{"formula": "ordered LaZr0.5Ti0.5Ir", "sg": "Ibam", "xc": "DFT-r2SCAN", "g(EF) [per eV per atom]": 1.04}
{"formula": "Ti2Pd9Sb", "sg": "P4/mmm", "xc": "DFT-r2SCAN", "Sb 5p orbital occupancy per atom": 3.2, "mean energy of the filled antimony 5p states measured from the Fermi level [eV]": -4.74}
{"formula": "MnFeSi2", "sg": "P4/mmm", "xc": "DFT-r2SCAN", "Fe–Si nearest-neighbor distance [Å]": 2.38, "Mn–Si nearest-neighbor distance [Å]": 2.38}
{"formula": "ErFe6Ge6", "sg": "P6/mmm", "xc": "DFT-r2SCAN", "interband contribution to ε2 at 0.5 eV": 52, "interband contribution to ε2 at 0.75 eV": 44, "interband contribution to ε2 at 1 eV": 36, "interband contribution to ε2 at 1.25 eV": 28, "interband contribution to ε2 at 1.5 eV": 27, "interband contribution to ε2 at 2 eV": 22}